Relaxed structures from a DFT study of an O vacancy near the interface of amorphous La2O3 on amorphous SiO2

They can include metastable forms and reference structures, such as a clean host or a free molecule. Learned potentials proposed many of the starting structures, and made any amorphous part.

A periodic cell (La72O247Si70), relaxed in HSE06:
389
Lattice="11 11 0 -11 11 0 0 0 26.0342" pbc="T T T"
Si 1.35 3.874 0.07
La -6.115 10.425 0.105
La 4.889 10.425 0.108
Si 1.341 14.877 0.07
O -5.324 8.096 0.267
O 5.68 8.096 0.268
O 0.964 8.165 0.34
O 0.968 19.165 0.326
La -9.677 11.865 0.474
La 1.319 11.869 0.477
O -3.605 10.81 0.608
O 7.401 10.796 0.603
La -2.302 2.995 0.777
O -1.039 11.401 0.849
O 9.965 11.398 0.842
La -2.305 14.003 0.776
O 0.093 3.245 0.867
O 2.707 3.34 0.858
La -0.685 6.442 0.913
O 0.089 14.25 0.876
O 2.702 14.345 0.851
La -0.69 17.451 0.904
O -8.001 10.47 1.112
O 3.004 10.486 1.115
La 2.799 6.978 1.394
La 2.794 17.976 1.388
O -4.896 14.275 1.556
O 6.093 14.275 1.553
O -2.214 4.943 2.2
O -2.219 15.955 2.198
O -1.511 8.204 2.548
La -3.75 8.971 2.486
La 7.25 8.976 2.499
O -5.635 10.556 2.463
O 5.371 10.558 2.465
O -1.506 19.221 2.547
O 0.901 6.102 2.593
O 0.894 17.104 2.586
La -4.527 5.302 2.815
La -4.527 16.303 2.822
O 4.105 5.689 2.934
O -9.702 11.934 2.945
O -2.4 13.048 2.855
O 8.593 13.038 2.851
O 4.101 16.684 2.928
O 1.292 11.942 2.952
La 2.733 3.8 3.349
La -0.943 11.062 3.31
La 10.063 11.053 3.299
La 2.723 14.798 3.343
O -8.249 8.262 3.377
O 2.759 8.269 3.378
La -4.648 12.513 3.423
La 6.344 12.526 3.421
La -7.905 10.571 3.482
La 3.097 10.582 3.483
O -4.627 7.478 4.026
O 6.378 7.48 4.037
O 4.102 13.236 4.112
O -6.875 13.252 4.12
La -1.384 3.88 4.217
La 0.175 7.55 4.206
La -1.39 14.883 4.216
La 0.173 18.546 4.205
O -3.073 10.232 4.344
O 7.935 10.229 4.364
O -4.02 4.078 4.58
O -4.004 15.091 4.594
O 0.383 9.813 4.84
O 0.384 20.806 4.834
O 0.995 3.633 4.883
La -7.005 7.098 4.946
O 0.988 14.635 4.884
La 3.999 7.105 4.952
O -0.898 1.631 5.05
O -0.91 12.636 5.072
O 3.57 4.894 5.617
O -0.985 5.761 5.629
O 3.558 15.89 5.612
O -0.996 16.765 5.641
O -4.635 12.434 5.74
O 6.351 12.43 5.742
La 1.217 1.507 5.805
La 1.217 12.512 5.801
O -8.004 10.73 5.981
O 3 10.73 5.985
O 1.79 7.324 6.068
La -3.662 8.542 6.073
La 7.343 8.541 6.09
O 1.786 18.317 6.066
La -5.66 14.456 6.173
La 5.326 14.456 6.172
La -2.542 11.987 6.53
La 8.461 11.974 6.494
La 1.423 5.107 6.76
O -5.809 8.178 6.847
La 1.421 16.104 6.769
O 5.196 8.177 6.86
La 1.341 9.42 7.02
La 1.336 20.415 7.014
O -2.282 3.07 7.584
O -3.679 10.281 7.635
O 7.326 10.293 7.644
O -2.302 14.087 7.622
La -2.216 5.569 7.734
La -6.172 10.55 7.702
La 4.828 10.56 7.697
O -0.457 10.953 7.663
O 10.555 10.982 7.655
La -2.206 16.584 7.739
O 1.443 2.761 7.753
O -2.27 7.856 7.785
O 1.426 13.754 7.759
O -2.25 18.872 7.798
O -4.738 4.928 8.058
O -4.723 15.952 8.093
O -6.001 13.033 8.289
O 4.975 13.022 8.282
O -0.101 5.242 8.603
O -0.11 16.242 8.614
O -8.225 9.942 8.666
O 2.776 9.965 8.68
O 2.905 5.411 8.841
O 2.896 16.399 8.841
La -6.175 6.779 9.03
La 4.836 6.784 9.044
La -1.733 9.707 9.136
La 9.283 9.741 9.145
La -0.47 2.88 9.243
La 6.993 13.947 9.244
La -0.477 13.876 9.26
La -4.014 13.978 9.284
La 3.13 13.943 9.386
La -7.859 13.956 9.374
O -5.847 9.139 9.799
O 5.155 9.137 9.813
O -2.145 12.338 10.012
O 8.876 12.356 10.024
O -2.425 4.486 10.126
O -2.399 15.466 10.219
La 1.17 6.108 10.427
La 1.168 17.109 10.442
O 0.012 8.445 10.472
O 0.047 19.491 10.477
O 1.16 3.699 10.743
O 1.142 14.694 10.745
La -8.104 9.84 10.873
La 2.929 9.857 10.886
O -8.35 12.239 10.914
O 2.638 12.244 10.948
O -4.871 6.565 11.08
O 6.158 6.563 11.112
O 3.206 7.271 11.127
O 3.198 18.283 11.106
O -2.536 9.807 11.401
O 8.481 9.814 11.401
O -6.799 14.803 11.514
O 4.145 14.812 11.518
O -4.431 13.423 11.615
O 6.505 13.416 11.553
La -4.64 8.826 11.67
La 6.383 8.841 11.68
La -2.985 5.329 12.103
La -2.975 16.356 12.149
La -2.485 12.078 12.175
La 8.511 12.144 12.199
O -6.124 10.548 12.417
O 4.905 10.567 12.418
Si -5.601 14.178 12.428
Si 5.366 14.181 12.398
La 2.005 2.598 12.571
O -0.3 6.242 12.639
La -0.723 8.712 12.621
La 1.96 13.616 12.587
O -0.333 17.275 12.62
La -0.729 19.742 12.62
La 4.253 6.1 12.777
La 4.237 17.095 12.761
O -0.07 12.492 12.902
O 0.019 1.483 12.986
O -9.453 9.697 13.024
O 1.554 9.692 13.021
O -2.175 3.365 13.234
O 1.979 5.046 13.235
O -4.984 15.451 13.199
O 5.989 15.453 13.164
O 1.954 16.087 13.165
O -2.811 7.567 13.338
O -6.385 13.085 13.392
O 4.602 13.099 13.389
O -2.818 18.593 13.356
Si -6.253 11.476 13.704
Si 4.755 11.495 13.704
Si 0.592 5.611 13.837
Si 0.558 16.604 13.806
O -5.308 7.679 13.863
O 5.683 7.707 13.864
O -1.465 10.654 13.938
O 9.512 10.7 13.961
Si -0.398 0.791 14.401
O -7.667 11.183 14.447
O 3.348 11.179 14.442
Si -0.435 11.815 14.356
Si -8.958 10.185 14.466
Si 2.035 10.215 14.456
Si -1.67 14.482 14.473
Si -3.861 7.726 14.573
Si 7.125 7.75 14.589
O -4.911 11.327 14.629
O 6.093 11.365 14.641
O -0.255 15.419 14.555
Si -1.544 3.486 14.703
O -0.24 4.474 14.658
O 0.943 6.818 14.926
O 0.931 17.788 14.92
O 0.883 11.184 15.104
O -10.127 11.092 15.169
O -1.141 13.042 15.177
O -1.055 2.034 15.269
O -8.515 8.871 15.321
O 3.523 6.395 15.423
O 2.44 8.922 15.361
O -3.644 9.136 15.358
O 7.345 9.165 15.367
O 3.521 17.346 15.405
O -2.734 15.122 15.614
O -2.702 4.099 15.682
O -3.563 6.583 15.691
O -3.6 17.612 15.71
Si 2.212 18.341 15.728
Si 2.21 7.382 15.75
Si -4.285 10.505 15.889
Si 6.708 10.533 15.9
O -5.359 15.786 16.175
O 5.664 15.772 16.183
Si -3.747 16.136 16.337
Si -3.736 5.138 16.365
Si 4.237 5.443 16.594
Si 4.25 16.424 16.587
O -3.172 11.38 16.67
O 7.822 11.404 16.69
O -5.513 10.211 16.899
O 5.476 10.241 16.906
O 3.115 4.329 16.952
O 3.142 15.306 16.961
O 2.092 18.335 17.345
O 2.086 7.354 17.366
O 0.985 2.897 17.74
O 1.004 13.88 17.727
O 4.491 17.431 17.83
O 4.477 6.426 17.855
O -3.381 16.148 17.936
O -3.374 5.163 17.959
Si -2.686 12.147 18
Si 8.303 12.158 18.03
O -1.09 1.342 18.122
O -1.079 12.33 18.088
Si 2.392 3.553 18.174
O -3.404 13.586 18.16
O 7.589 13.601 18.183
Si 2.405 14.534 18.177
Si 3.335 7.442 18.41
Si -5.803 9.879 18.444
Si 5.2 9.885 18.448
Si 3.339 18.436 18.391
O -7.083 8.918 18.521
O 3.924 8.92 18.53
O -7.58 13.394 18.618
O 3.432 13.379 18.629
Si -0.223 13.545 18.734
Si -0.228 2.556 18.763
O -1.217 3.835 18.917
Si -2.836 3.948 18.887
O -1.21 14.825 18.886
Si -2.83 14.937 18.857
O -4.48 9.165 19.088
O 6.533 9.168 19.07
O -6.162 11.242 19.238
O 4.847 11.234 19.267
O -3.114 11.344 19.323
O 1.978 4.552 19.389
O 7.871 11.357 19.352
O 1.986 15.536 19.388
O 2.872 6.949 19.849
Si -7.222 12.323 19.769
Si 3.781 12.314 19.788
O 2.879 17.937 19.828
Si -3.386 9.935 20.014
Si 7.613 9.93 20.016
O 0.384 2.179 20.224
O 9.058 9.226 20.245
O 0.379 13.167 20.202
O -1.95 9.218 20.256
O 2.444 11.548 20.273
O -8.556 11.554 20.26
O -3.347 4.064 20.415
O -3.327 15.05 20.394
Si 2.515 5.543 20.544
Si 2.521 16.537 20.534
O -6.584 13.179 20.988
O 4.414 13.177 21.006
O 3.841 4.826 21.109
Si -9.876 12.016 21.088
Si 1.115 12.016 21.083
O 3.851 15.828 21.103
O 0.33 8.216 21.219
O 0.062 10.808 21.177
O 0.335 19.218 21.209
O 0.069 21.81 21.179
Si -0.736 9.422 21.333
Si -0.73 20.424 21.327
O -4.149 10.194 21.405
O 6.841 10.156 21.406
O 1.493 5.948 21.743
O 1.499 16.948 21.73
Si -6.582 14.535 21.863
Si 4.409 14.537 21.872
Si -3.531 3.827 21.996
Si -3.518 14.823 21.975
O 2.862 8.114 22.247
Si 1.35 18.497 22.249
O 2.87 19.111 22.233
Si 1.344 7.498 22.261
O -5.096 14.875 22.334
O 5.892 14.871 22.363
O -9.334 12.543 22.523
O 1.647 12.553 22.518
O -2.974 13.376 22.5
O 8.025 13.38 22.507
O -2.842 5.017 22.822
O -1.44 9.428 22.775
O -2.833 16.011 22.81
O -1.442 20.425 22.765
Si -4.686 10.111 22.891
Si 6.313 10.097 22.896
O -6.237 9.704 23.068
O 4.761 9.698 23.089
O -7.452 14.306 23.21
O 3.522 14.322 23.209
Si -7.123 8.393 23.445
Si 3.87 8.389 23.459
O -4.609 11.558 23.603
O 6.395 11.551 23.593
O -3.827 9.032 23.726
O 7.177 9.025 23.735
O -6.102 7.208 23.815
O 4.889 7.201 23.823
O 0.839 7.778 23.766
Si -8.517 13.178 23.778
Si 2.466 13.185 23.775
O 0.846 18.78 23.753
Si -2.248 8.717 23.949
Si -3.443 12.671 23.896
Si 7.557 12.663 23.898
Si -2.242 19.71 23.944
O -2.003 7.143 24.024
O -1.995 18.137 24.011
Si -2.694 5.692 24.284
Si -2.689 16.687 24.271
O -2.21 11.886 24.617
O 8.792 11.876 24.612
O 1.386 2.981 24.68
O 1.367 13.979 24.682
O -7.947 8.706 24.817
O 3.048 8.702 24.832
O -10.044 10.337 24.777
O 0.952 10.335 24.786
O -7.625 12.319 24.812
O 3.365 12.327 24.803
O -4.029 13.729 24.929
O 6.968 13.714 24.936
O -4.137 5.982 24.994
Si 1.345 8.825 24.967
O -4.131 16.985 24.981
Si 1.35 19.827 24.955
O -1.806 4.911 25.331
Si -5.491 6.834 25.297
Si 5.516 6.832 25.3
O -1.804 15.911 25.324
O -1.837 9.323 25.383
O 9.177 9.315 25.377
La -6.144 14.485 25.748
La 4.851 14.487 25.742
O 1.354 5.449 25.946
Si -2.176 10.838 25.907
Si 8.83 10.828 25.902
O 1.344 16.451 25.941
O 4.547 5.762 26.015
O 4.532 16.765 26.002
